HSE gives Ag on Hf's site in monoclinic HfO2 (P21/c) (net spin 0 μB at charge -1 and 1 μB at charge -2) a transition level above valence band (-1/-2) of 2.11 eV and a transition level below conduction band (-1/-2) of 3.61 eV. r²SCAN predicts that Fe_Ga in β-gallium oxide (C2/m) (ground-state structure at each charge state q) (remark: the spin is unsure; not checked against measurements) has a transition level above valence band (+1/0) of 0.49 eV, a pressure coefficient of the transition level's height above the valence band (+1/0) of 18 meV/GPa and a pressure coefficient of the transition level's depth below the conduction band (+1/0) of 27 meV/GPa. HSE06 on r²SCAN geometries gives borosilicate glass with 4 B per 15 Si and one extra Mo atom (averaged over the lowest-energy site in each cell) (remark: not checked against measurements; the glass is a bond-switching model) a transition level above valence band (+3/+2) of 0.58 eV, a transition level above valence band (+2/+1) of 2.82 eV and a transition level above valence band (+1/0) of 4.83 eV. HSE06 + a hydrogenic model with r²SCAN's band mass gives B_i in bixbyite indium oxide (remark: a lower state may be missing; the host's gap may be too narrow; this method missed its lab check) a transition level above valence band (+3/+2) of 2.38 eV, a transition level below conduction band (+3/+2) of 0.23 eV, a transition level above valence band (+2/+1) of 2.51 eV, a transition level below conduction band (+2/+1) of 0.10 eV, a transition level above valence band (+1/0) of 2.58 eV and a transition level below conduction band (+1/0) of 0.03 eV. G0W0@r²SCAN + r²SCAN+rVV10 relaxation energies predicts that As_i in h-boron nitride (P63/mmc) (remark: a lower state may be missing; the host's gap may be too narrow; not converged with the cell's size; not checked against measurements) has a transition level above valence band (0/-1) of 3.64 eV and a transition level above valence band (-1/-2) of 5.63 eV. r²SCAN+rVV10 on r²SCAN geometries predicts that an interstitial metal impurity, La, in hydrogenated amorphous Si with 10 at.% H (averaged over the lowest-energy site in each cell) (remark: not checked against measurements; a learned potential made the glass) has a transition level above valence band (+3/+1) of 0.07 eV. DD-RSH-CAM predicts that Ti_Si in β-silicon nitride (remark: less sure for a partly filled d or f shell; the carriers may be the host's own; a charge may not be stable; this method missed its lab check) has a transition level above valence band (-1/-2) of 6.12 eV and a transition level below conduction band (-1/-2) of 0.76 eV. dielectric-dependent range-separated hybrid r²SCAN predicts that As on S's site in free-standing monolayer GaS (remark: such values missed their lab check) has a transition level above valence band (+1/0) of 0.57 eV, a transition level below conduction band (+1/0) of 3.73 eV, a transition level relative to the vacuum level (+1/0) of -6.77 eV, a transition level above valence band (0/-1) of 1.87 eV, a transition level below conduction band (0/-1) of 2.42 eV and a transition level relative to the vacuum level (0/-1) of -5.46 eV. DD-r²SCAN predicts that F_i in 4H-silicon carbide (P63mc) (ground-state structure at each charge state q) (remark: not checked against measurements) has a transition level above valence band (+1/-1) of 1.03 eV, a pressure coefficient of the transition level's height above the valence band (+1/-1) of -3 meV/GPa and a pressure coefficient of the transition level's depth below the conduction band (+1/-1) of 6 meV/GPa. r²SCAN+rVV10 predicts that C_Se substitutional impurity in free-standing monolayer GeSe with a puckered honeycomb lattice (remark: such values missed their lab check) has a transition level above valence band (0/-1) of 0.91 eV, a transition level below conduction band (0/-1) of 0.70 eV, a transition level relative to the vacuum level (0/-1) of -4.08 eV, a transition level above valence band (-1/-2) of 1.71 eV, a transition level below conduction band (-1/-2) of -0.10 eV and a transition level relative to the vacuum level (-1/-2) of -3.28 eV. HSE predicts that N_i in greenockite (cadmium sulfide) (remark: a lower state may be missing; this method missed its lab check) has a transition level above valence band (+1/0) of 1.36 eV, a transition level below conduction band (+1/0) of 0.87 eV, a transition level above valence band (0/-1) of 2.11 eV and a transition level below conduction band (0/-1) of 0.12 eV. HSE06 + a hydrogenic model with r²SCAN's band mass predicts that Sc_Sn in tetragonal tin monoxide (remark: an unsure finite-size correction; less sure for a partly filled d or f shell; this method missed its lab check) has a transition level above valence band (+1/0) of 0.33 eV and a transition level below conduction band (+1/0) of 0.01 eV. HSE gives Na on Zn's site in ZnInGaO4 (R3m) (remark: a lower state may be missing; the carriers may be the host's own; a charge may not be stable; the host's gap may be too narrow; not checked against measurements) a transition level above valence band (+1/0) of 0.31 eV and a transition level below conduction band (+1/0) of 2.74 eV. G0W0@r²SCAN + r²SCAN relaxation energies predicts that C_Zr in zirconia (P42/nmc) (remark: the host's gap may be too narrow; the carriers probably lie mostly on the host's atoms; not converged with the cell's size; not checked against measurements) has a transition level above valence band (+4/+2) of 1.42 eV. dielectric-dependent range-separated hybrid r²SCAN predicts that interstitial Se inside the layer in free-standing monolayer InSe (remark: the defect holds the carrier little better than the perfect sheet does; a charge is only barely stable; such values missed their lab check) has a transition level above valence band (+2/+1) of 0.33 eV, a transition level below conduction band (+2/+1) of 2.85 eV and a transition level relative to the vacuum level (+2/+1) of -6.62 eV. G0W0@r²SCAN + r²SCAN relaxation energies predicts that Pd_Ge in GeSi3 (P-4m2) (alloy with an ordered atomic arrangement) (remark: less sure for a partly filled d or f shell; a charge may not be stable; not converged with the cell's size; not checked against measurements) has a transition level above valence band (0/-1) of 0.89 eV. r²SCAN gives the C_N–Si_Al pair in wurtzite aluminum nitride (P63mc) (ground-state structure at each charge state q) (remark: not checked against measurements) a transition level above valence band (+1/0) of 0.50 eV, a pressure coefficient of the transition level's height above the valence band (+1/0) of -2 meV/GPa and a pressure coefficient of the transition level's depth below the conduction band (+1/0) of 44 meV/GPa. dielectric-dependent range-separated hybrid r²SCAN gives an adatom of Cl on free-standing monolayer 1T-HfS2 (remark: such values missed their lab check) a transition level above valence band (+1/-1) of 1.33 eV, a transition level below conduction band (+1/-1) of 1.73 eV and a transition level relative to the vacuum level (+1/-1) of -6.17 eV. DD-RSH-CAM gives Re_Mg in periclase (magnesium oxide) (remark: spin-orbit coupling matters here, and is left out; less sure for a partly filled d or f shell; the host's gap may be too wide) a transition level above valence band (0/-1) of 6.98 eV and a transition level below conduction band (0/-1) of 1.55 eV. r²SCAN+rVV10 predicts that interstitial W inside the layer in free-standing monolayer 2H-WS2 (remark: the same atoms are lower as another defect; such values missed their lab check) has a transition level above valence band (+1/0) of 0.06 eV, a transition level below conduction band (+1/0) of 1.91 eV, a transition level relative to the vacuum level (+1/0) of -5.89 eV, a transition level above valence band (0/-1) of 2.24 eV, a transition level below conduction band (0/-1) of -0.27 eV and a transition level relative to the vacuum level (0/-1) of -3.71 eV. G0W0@r²SCAN + r²SCAN relaxation energies gives Ti_Dy in dysprosium oxide (Ia-3) (8a site, CN = 6 (O), d_avg = 2.28 Å) (remark: less sure for a partly filled d or f shell; the host's gap may be too narrow; not converged with the cell's size; not checked against measurements) a transition level above valence band (+1/0) of 3.89 eV. DD-RSH-CAM predicts that interstitial Cr in 3R-MoS2 (R3m) (remark: a lower state may be missing; a less sure level; may be too deep; less sure for a partly filled d or f shell; this method missed its lab check) has a transition level above valence band (+1/0) of 1.25 eV and a transition level below conduction band (+1/0) of 0.13 eV. DD-r²SCAN gives Ge_N in wurtzite gallium nitride (P63mc) (overall spin moment 2 μB when the defect charge is +1, 1 μB when it is 0) a transition level above valence band (+1/0) of 1.53 eV and a transition level below conduction band (+1/0) of 2.16 eV. G0W0@r²SCAN + r²SCAN relaxation energies gives As_i in α-alumina (remark: a lower state may be missing; the host's gap may be too narrow; not converged with the cell's size; not checked against measurements) a transition level above valence band (+1/-1) of 6.62 eV. HSE predicts that B_i in zinc-blende SiGe (chemically ordered alloy, total spin moment of 1 μ_B in the 0 charge state and 0 μ_B in the -1 charge state, with the -1 state in a metastable geometry) (remark: one charge is never the lowest (negative U)) has a transition level above valence band (0/-1) of 0.91 eV and a transition level below conduction band (0/-1) of 0.18 eV. HSE gives V_Si in silicon-I (overall spin moment 0 μB when the defect charge is 0, 1 μB when it is -1) (remark: the spin is unsure) a transition level above valence band (0/-1) of 0.77 eV and a transition level below conduction band (0/-1) of 0.37 eV. r²SCAN+rVV10 + SOC predicts that the vanadium substitutional V_Zr in free-standing ML 1T-ZrSe2 (remark: depends on the cell's size; such values missed their lab check) has a transition level above valence band (+2/+1) of -0.81 eV, a transition level below conduction band (+2/+1) of 1.50 eV, a transition level relative to the vacuum level (+2/+1) of -6.65 eV, a transition level above valence band (+1/0) of -0.39 eV, a transition level below conduction band (+1/0) of 1.08 eV and a transition level relative to the vacuum level (+1/0) of -6.22 eV. r²SCAN gives O interstitial in 2:1:1 (In:Ga:Zn) amorphous In-Ga-Zn oxide (at a site where it rests at charge 0 as a peroxide ion, with O bonded to In at 2.25 Å, In at 2.30 Å, In at 2.63 Å, and O bonded to In at 2.18 Å, In at 2.29 Å, In at 2.30 Å) (remark: a learned potential made the glass; not checked against measurements, and a related check on crystals missed; one site in one model; includes a lasting rearrangement of the glass) a transition level above valence band (0/-2) of 0.34 eV. G0W0@r²SCAN + r²SCAN+rVV10 relaxation energies gives Bi_Se in 2H-tungsten diselenide (remark: spin-orbit coupling matters here, and is left out; not converged with the cell's size; not checked against measurements) a transition level above valence band (0/-1) of 0.31 eV. r²SCAN+rVV10 gives C substituting for Se in free-standing monolayer 2H-MoSe2 (remark: such values missed their lab check) a transition level above valence band (0/-1) of 1.18 eV, a transition level below conduction band (0/-1) of 0.39 eV, a transition level relative to the vacuum level (0/-1) of -4.40 eV, a transition level above valence band (-1/-2) of 2.15 eV, a transition level below conduction band (-1/-2) of -0.58 eV and a transition level relative to the vacuum level (-1/-2) of -3.43 eV. r²SCAN+rVV10 with HSE06 band edges gives O_i in cadmoselite (cadmium selenide) (remark: a lower state may be missing; spin-orbit coupling matters here, and is left out) a transition level above valence band (+1/0) of 0.22 eV and a transition level below conduction band (+1/0) of 1.37 eV. HSE predicts that Be_Pb in orthorhombic lead zirconate (at the 4g position with 4 O nearest neighbors at 2.50 Å on average) (remark: a charge may not be stable; a lower state may be missing; the host's gap is unsure) has a transition level above valence band (0/-2) of 3.74 eV and a transition level below conduction band (0/-2) of 0.14 eV.